Crystal & Method & Remark & Energy of the highest point on the proposed path relative to the reactants adsorbed separately [eV] \\
\hline
reaction MoI* + H* → Mo* + HI* on Mo(321) & RPBE//rev-vdW-DF2 & no saddle, and the path may rise further; the top lies below the separated reactants or products & 2.09 \\